* LaTiGe2 in Cmcm, (001) surface, 8.3 Å film: DFT (PBE) calculated band gap 0.0 eV
* ordered Si₀.₅Ge₀.₅ in R3̄m, No. 166: PBE0@PBE calculated band gap 1.5 eV [measured: Si0.5Ge0.5 (alloy, amorphous): optical gap 1.45 eV (film, hydrogenated a-Si,Ge:H, about 50 at.% Ge, glow discharge, Tauc plot)]